Calculated properties

At the MACE-MPA-0 (machine-learned potential) level, Mg2Sn4Se5Te in #156 shows a C44 of 28.12 GPa, a Poisson's ratio (Voigt–Reuss–Hill average) of 0.310, a longitudinal acoustic velocity (polycrystalline average) of 3.645 km s⁻¹, an aggregate shear-wave velocity VS of 1.912 km s⁻¹ and a ΘD (elastic) of 213.2 K.
According to SevenNet-0 (machine-learned potential), BaVNiAs2 in #119 has a C44 of 20.43 GPa, a Poisson's ratio (Voigt–Reuss–Hill average) of 0.353, a longitudinal acoustic velocity (polycrystalline average) of 3.462 km s⁻¹, an aggregate shear-wave velocity VS of 1.649 km s⁻¹ and a ΘD (elastic) of 199.1 K.
According to PET-MAD-S 1.6 (machine-learned potential), FrInTe2 in #194 has a C44 of 14.46 GPa, a Poisson's ratio (Voigt–Reuss–Hill average) of 0.305, a longitudinal acoustic velocity (polycrystalline average) of 2.669 km s⁻¹, an aggregate shear-wave velocity VS of 1.414 km s⁻¹ and a ΘD (elastic) of 139.6 K.
At the MACE-MPA-0 (machine-learned potential) level, InRh2Si in #123 shows a C44 of 44.81 GPa, a Poisson's ratio (Voigt–Reuss–Hill average) of 0.331, a longitudinal acoustic velocity (polycrystalline average) of 5.064 km s⁻¹, an aggregate shear-wave velocity VS of 2.546 km s⁻¹ and a ΘD (elastic) of 345.3 K.
According to PET-MAD-S 1.6 (machine-learned potential), NaIn3P2Te2 in #115 (remark: doubtful: the cell is unstable against strain in DFT) has a C44 of 4.34 GPa and a Poisson's ratio (Voigt–Reuss–Hill average) of 0.380.
According to PET-MAD-S 1.6 (machine-learned potential), FrLuSe2 in R-3m has a C44 of 15.61 GPa, a Poisson's ratio (Voigt–Reuss–Hill average) of 0.252, a longitudinal acoustic velocity (polycrystalline average) of 2.930 km s⁻¹, an aggregate shear-wave velocity VS of 1.688 km s⁻¹ and a ΘD (elastic) of 174.6 K.
According to PET-OMat-S (machine-learned potential), Hf3NbCN3 in #107 has a C44 of 119.4 GPa, a Poisson's ratio (Voigt–Reuss–Hill average) of 0.253, a longitudinal acoustic velocity (polycrystalline average) of 6.084 km s⁻¹, an aggregate shear-wave velocity VS of 3.501 km s⁻¹ and a ΘD (elastic) of 509.4 K.
According to SevenNet-l3i5 (machine-learned potential), ScTa3Zr2 in #189 has a C44 of 26.36 GPa, a Poisson's ratio (Voigt–Reuss–Hill average) of 0.418, a longitudinal acoustic velocity (polycrystalline average) of 4.051 km s⁻¹, an aggregate shear-wave velocity VS of 1.517 km s⁻¹ and a ΘD (elastic) of 186.5 K.
At the MACE-MPA-0 (machine-learned potential) level, SrCo2GeP in I4mm shows a C44 of 41.10 GPa, a Poisson's ratio (Voigt–Reuss–Hill average) of 0.273, a longitudinal acoustic velocity (polycrystalline average) of 4.541 km s⁻¹, an aggregate shear-wave velocity VS of 2.538 km s⁻¹ and a ΘD (elastic) of 323.9 K.
At the SevenNet-l3i5 (machine-learned potential) level, TiPt4 in #87 shows a C44 of 84.88 GPa, a largest normal-mode wavenumber at the simulation cell's Brillouin-zone center of 174.1 cm⁻¹, a Poisson's ratio (Voigt–Reuss–Hill average) of 0.368, a longitudinal acoustic velocity (polycrystalline average) of 4.240 km s⁻¹, an aggregate shear-wave velocity VS of 1.936 km s⁻¹ and a ΘD (elastic) of 260.8 K.
At the PET-OMat-S (machine-learned potential) level, MgGeTe2 in #166 shows a C44 of 29.39 GPa, a Poisson's ratio (Voigt–Reuss–Hill average) of 0.260, a longitudinal acoustic velocity (polycrystalline average) of 3.907 km s⁻¹, an aggregate shear-wave velocity VS of 2.225 km s⁻¹ and a ΘD (elastic) of 245.1 K.
At the PET-MAD-S 1.6 (machine-learned potential) level, Ag2CuSbSe4 in #121 shows a C44 of 18.73 GPa, a Poisson's ratio (Voigt–Reuss–Hill average) of 0.377, a longitudinal acoustic velocity (polycrystalline average) of 3.505 km s⁻¹, an aggregate shear-wave velocity VS of 1.555 km s⁻¹ and a ΘD (elastic) of 176.9 K.
At the MACE-MPA-0 (machine-learned potential) level, ZnZr3N4 in #139 shows a C44 of 108.2 GPa, a Poisson's ratio (Voigt–Reuss–Hill average) of 0.279, a longitudinal acoustic velocity (polycrystalline average) of 7.082 km s⁻¹, an aggregate shear-wave velocity VS of 3.922 km s⁻¹ and a ΘD (elastic) of 572.6 K.
At the DFT-PBEsol level, Ir2CuAl in Fm-3m shows a C44 of 158.9 GPa, a Poisson's ratio (Voigt–Reuss–Hill average) of 0.312, a longitudinal acoustic velocity (polycrystalline average) of 5.154 km s⁻¹, an aggregate shear-wave velocity VS of 2.693 km s⁻¹ and a ΘD (elastic) of 380.9 K.
According to PET-OMat-S (machine-learned potential), Au2AgIn2Sn in #115 has a C44 of 5.51 GPa, a Poisson's ratio (Voigt–Reuss–Hill average) of 0.439, a longitudinal acoustic velocity (polycrystalline average) of 2.692 km s⁻¹, an aggregate shear-wave velocity VS of 0.887 km s⁻¹ and a ΘD (elastic) of 104.4 K.
According to SevenNet-l3i5 (machine-learned potential), TaRhNi2 in P4/mmm has a C44 of 85.88 GPa, a Poisson's ratio (Voigt–Reuss–Hill average) of 0.374, a longitudinal acoustic velocity (polycrystalline average) of 5.118 km s⁻¹, an aggregate shear-wave velocity VS of 2.297 km s⁻¹ and a ΘD (elastic) of 324.8 K.